formula & symmetry & system & functional & density of states within about 0.4 eV of the Fermi level [states/eV per atom] \\
\hline
cubic USi3 & No. 221 & - & LDA+SOC & 0.868 \\
cubic Y2ZnAl & No. 225 & neutral missing Y atom, simulation box of 32 atoms & SG4 & 0.703 \\